Computed values

- Ag1 Se4 Sn2 Y1 in P2/m, monoclinic, neutral antisite Se on the Ag sublattice, 32-site supercell: r2SCAN average displacement of first-nearest-neighbor atoms away from the defect site 0.276 Å, largest displacement of a host atom 0.817 Å
- Cd2 S2 Se1 Te3 Zn4 in C2, monoclinic: PET-OMat-S (machine-learned potential) atomic volume 24.4 Å^3/atom
- ordered Si$_{0.5}$Sn$_{0.5}$ in I2$_1$3, cubic, (001) surface, hydrogen-terminated film, 3.6 Å thick: HSE06 IP 5.10 eV
- MoAsP in P1: HSE06 calculated VBM–CBM gap 0.00 eV